A surface Hf atom (bonded to 6 O and H, and to C of the adsorbate; 1.6 Å below the adsorbate-free surface's top heavy atom) beside intact adsorbed HfCp2Me2 on hydroxylated monoclinic HfO2 (-111) facet with 2.3 terminal OH and 2.3 μ-OH groups per nm² (surface coverage 0.76 nm⁻²) was studied in r2SCAN on r2SCAN+rVV10 geometries, where its Bader atomic charge q(Hf) in the electronic ground state equals 2.64 e and its final-state partial charge on Hf from Bader analysis, including the charge of the core hole equals 2.75 e.